Simulation summary

Crystal, Space group, Theory, Result
Ti7Ni6, R-3m, DFT-r2SCAN, slope of ln(magnetic moment) vs. ln(volume) 3.37; bulk modulus B 164 GPa
BaCo₂Ga₉, P6/mmm, DFT-r2SCAN, Ga 4p PDOS per atom integrated over occupied states 2.2; mean energy of the filled gallium 4p states measured from the Fermi level -3.90 eV